Ba4MoO12OsScZn (No. 186) by r2SCAN+U+rVV10 => enthalpy of formation -2.70 eV/atom
CuN2V (No. 33) by DFT-r2SCAN => enthalpy of formation -0.52 eV/atom
As5MoTi2 (No. 8) by r2SCAN+rVV10 => enthalpy of formation -0.63 eV/atom
ClCuHgP (No. 14) by r2SCAN+rVV10 => enthalpy of formation -0.30 eV/atom
B3S6Sc (No. 159) by r2SCAN+rVV10 => enthalpy of formation -0.88 eV/atom
HgTe (No. 62) by rev-vdW-DF2 => enthalpy of formation -0.01 eV/atom [experiment: HgTe (F-43m): formation enthalpy = -33.89 kJ/mol]
S2SeTi2 (No. 70) by r2SCAN+rVV10 => enthalpy of formation -1.54 eV/atom
Li4Nb2Ni3O16Pb3 (No. 8) by r2SCAN+U => enthalpy of formation -1.84 eV/atom
W4Ge3 (I4/mmm) by DFT-r2SCAN => enthalpy of formation 0.30 eV/atom
K2NiF4-type MoO4Sr2 by DFT-r2SCAN => enthalpy of formation -2.75 eV/atom
PtS4Sc2 (No. 130) by r2SCAN+rVV10 => enthalpy of formation -1.64 eV/atom
Be6SiC4 (R3m) by DFT-r2SCAN => enthalpy of formation -0.17 eV/atom